Formula & Symmetry & System & Method & Remark & Result \\
\hline
orthorhombic gadolinium copper oxide (111) surface & No. 64 & terminated by a half-occupied layer of O, with 2 Gd beneath & r2SCAN & - & γ$_{surf}$ 1.19 J m-2 \\
rhombohedral CrTa$_2$Se$_2$S$_4$ (0001) surface & No. 160 & S-terminated, with Ta, S and Se beneath & r2SCAN+rVV10 & - & electron work function 6.00 eV \\
orthorhombic Y$_2$Cu$_2$O$_5$ (100) surface & No. 33 & terminated by a half-occupied layer of O, with Cu, Y, a half-occupied layer of O and O beneath, from the bulk band edges & r2SCAN & - & ionization potential (IP) 5.66 eV \\
monoclinic Sn$_5$Te$_6$ (001) surface & No. 12 & terminated by a half-occupied layer of Sn, with 3 Te beneath & r2SCAN+rVV10 & - & γ$_{surf}$ 0.34 J m-2 \\
rhombohedral GaAlO$_3$ & No. 155 & O self-interstitial (O$_{\mathrm{i}}$), at the allowed chemical potentials that minimize its formation energy & r2SCAN with HSE06 band edges & further charges may be stable & formation energy (E$_F$ = E$_g$/2) 4.48 eV \\
AgIn(Te$_{0.1}$S$_{0.9}$)$_2$ & No. 122 & random solid solution & r2SCAN+rVV10 & - & average volume per atom 25.0 Å^3/atom \\
triclinic Zr$_2$MoO$_6$ (01$\bar{1}$) surface & No. 2 & O-terminated, with O and Zr$_2$MoO$_2$ beneath, from the bulk band edges & r2SCAN+U & - & ionization potential (IP) 6.28 eV \\
triclinic CuNbO$_3$F (100) surface & No. 2 & F-terminated, with CuNbO$_2$ beneath & r2SCAN & - & γ$_{surf}$ 0.67 J m-2 \\
triclinic Y$_5$Co$_2$O$_{12}$ (010) surface & No. 1 & terminated by 2 Y, with 4 O beneath & r2SCAN+U & - & calculated E$_{gap}$ at the surface 0.64 eV \\
BaZn2Si2O7 & Cmcm & neutral Si vacancy, Si-rich & r2SCAN & - & defect formation enthalpy ΔH$_f$ 12.26 eV \\
Er2Cu2O5 & Pna21 & (100) surface, ending in half a plane of O over Cu, Er, half a plane of O, O, 2 O, Er, Cu, Cu, Er, 2 O, O, 2 O, Er, Cu, Cu, Er, 2 O, O, 2 O, Er, Cu, Cu, Er, 2 O and O & r2SCAN & 4f levels left out & surface LUMO depth below the bulk conduction band minimum 0.55 eV; azimuthally averaged tensile surface stress 0.3 N/m \\
BaSr2O3 & P-3m1 & Sr vacancy & r2SCAN with HSE06 band edges & further charges may be stable & ZPL position for electron capture by a center of charge -1 2.88 eV; reorganisation energy λ for electron capture by a centre of charge -1 0.92 eV; average phonon energy for electron capture in charge state -1 37 meV; lower bound on the HR factor for electron capture at charge -1 25.0; classical nonradiative multiphonon (NMP) barrier for electron capture in charge state -1 1.04 eV; luminescence peak if a centre of charge -1 captures an electron radiatively 1.96 eV \\
tetragonal CuHg$_2$AlSe$_4$ & No. 82 & vanadium atom occupying a Cu lattice site & r2SCAN+rVV10 with HSE06 band edges & further charges may be stable & (+/2+) CTL above the VBM 0.73 eV; (+/2+) CTL below the CBM 0.14 eV \\
Ag2CdGeO4 & I-4 & (301) surface, ending in half a plane of O over Ag, O and Cd & r2SCAN & - & electron work function 4.71 eV \\
triclinic In(SeO$_3$)(OH) & No. 2 & (011)-oriented surface, terminated by SeO (out of SeO$_2$), with O, O (out of SeO$_2$) and InO beneath & r2SCAN & - & out-of-plane displacement of outer selenium atoms (positive away from the slab centre) -0.01 Å; out-of-plane displacement of outer oxygen atoms (positive away from the slab centre) -0.15 Å \\
tetragonal SrBiSe$_2$F (001) surface & No. 129 & Se-terminated, with Bi beneath & r2SCAN+rVV10 & - & γ$_{surf}$ 0.28 J m-2 \\
monoclinic BiN$_2$F$_3$ (001) surface & No. 11 & N-terminated, with N beneath, from the bulk band edges & r2SCAN+rVV10 & - & EA 2.55 eV \\
GeSeTe (Te fraction 0.062) & No. 62 & random solid solution & r2SCAN+rVV10 & - & average Ge–Se nearest-neighbor distance 2.56 Å; average Ge–Te nearest-neighbor distance 2.74 Å \\
hexagonal Zr$_5$Pb$_3$S (0001) surface & No. 193 & Zr$_2$S-terminated, with Zr$_3$Pb$_3$ beneath and, on the other side, Zr$_3$Pb$_3$-terminated, with Zr$_2$S beneath & r2SCAN & - & surface energy averaged over both terminations 1.40 J m-2; average of the principal surface stresses (mean of both faces, tension positive) 1.1 N/m \\
gallium mononitride & - & O atom occupying a N lattice site adjacent to a N self-interstitial (O$_{\mathrm{N}}$–N$_{\mathrm{i}}$) & r2SCAN & the host may rearrange around O_N–N_i(+1) & pair binding energy (O$_{\mathrm{N}}$[+] + N$_{\mathrm{i}}$[0] → (O$_{\mathrm{N}}$–N$_{\mathrm{i}}$)[+], energy cost of separating the pair) 0.19 eV \\
monoclinic Mg$_2$TaN$_3$ & No. 12 & H at an interstitial site (H$_{\mathrm{i}}$) & HSE06 & - & (0/+) CTL above the VBM 2.13 eV; donor ionization energy (0/+) 0.00 eV \\
tetragonal Sc$_2$AuZn (100) surface & No. 123 & ScAu-terminated, with ScZn beneath & r2SCAN & - & electron work function 3.85 eV \\
monoclinic BaAs$_2$ & No. 7 & H at an interstitial site (H$_{\mathrm{i}}$), at the allowed chemical potentials that minimize its formation energy & r2SCAN+rVV10 with HSE06 band edges & further charges may be stable & formation energy (E$_F$ = E$_g$/2) 1.15 eV \\
α-molybdic anhydride & - & F atom occupying an O lattice site (F$_{\mathrm{O}}$), Wyckoff 4c, x = 0.09, y = 0.25, z = 0.52, at equilibrium with the competing phases the host would decompose into & r2SCAN+rVV10 with HSE06 band edges & further charges may be stable & formation energy in the +1 charge state with the Fermi level at the valence band maximum -1.99 eV \\
orthorhombic GaTeCl & No. 58 & Te-on-Cl antisite (Te$_{\mathrm{Cl}}$) & r2SCAN+rVV10 with HSE06 band edges & - & zero-phonon line energy E$_{ZPL}$ for capture of a hole by the defect with charge -1 1.61 eV; d$_{FC}$ (hole capture, initial charge state -1) 0.21 eV; mean energy of the phonons coupled to hole capture by a centre of charge -1 21 meV; lower bound to the Huang-Rhys S factor for hole capture at a centre in charge state -1 10.0; classical nonradiative hole-trapping barrier (defect charge -1 before capture) 2.32 eV; peak photon energy emitted if hole capture by the -1 charge state is radiative 1.40 eV \\
polar orthorhombic hafnium(IV) oxide & No. 29 & C atom occupying a Hf lattice site (C$_{\mathrm{Hf}}$) & DD-RSH-CAM & - & (0/+) CTL above the VBM 1.73 eV; donor ionization energy (0/+) 5.46 eV; (2-/0) CTL above the VBM 5.02 eV; (2-/0) CTL below the CBM 2.16 eV; (3-/2-) CTL above the VBM 5.70 eV; (3-/2-) CTL below the CBM 1.49 eV \\
monoclinic Ba$_4$PdAs & No. 10 & - & r2SCAN+rVV10 & - & exfoliation energy (E$_{exf}$) 34.6 meV Å⁻²; energy of exfoliation 218 meV atom⁻¹; monolayer density of states at the Fermi level 1.00 per eV per atom; monolayer work function 2.68 eV; monolayer thickness excluding van der Waals radii 3.37 Å \\
InGaAs2 & P-4m2 & Ar migration by the interstitial mechanism, ordered zinc-blende, charge 0 & HSE06 & In r2SCAN, at the highest saddle, a mostly filled level lies 0.19 eV above the host's conduction edge, so with that method's gap the defect may not hold this charge there & migration energy for two-dimensional diffusion in the (0 0 1) plane 0.87 eV \\
hexagonal calcium zinc oxysulfide & No. 186 & F atom occupying an O lattice site (F$_{\mathrm{O}}$), at the allowed chemical potentials that minimize its formation energy & r2SCAN with HSE06 band edges & - & formation energy (E$_F$ = E$_g$/2) 0.56 eV \\
fibrous red P & P-1 & O on P's site, site 2i at 0.04 0.1 0.35 & HSE06 & - & (0/+) CTL above the VBM 0.30 eV; donor ionization energy (0/+) 2.05 eV; acceptor ionization energy (-/0) 1.54 eV; (-/0) CTL below the CBM 0.81 eV \\
trigonal SrZnSbO & No. 156 & - & r2SCAN+rVV10 & - & minimum Zn–O interatomic distance 1.88 Å; minimum Sr–O interatomic distance 2.40 Å; minimum Zn–Sb interatomic distance 2.67 Å \\
monoclinic ZrO2 & P21/c & C on O's site next to Ge on Zr's site & HSE06 & - & (2+/4+) CTL above the VBM 2.50 eV; (2+/4+) CTL below the CBM 2.70 eV; (2-/2+) CTL above the VBM 3.32 eV; (2-/2+) CTL below the CBM 1.88 eV \\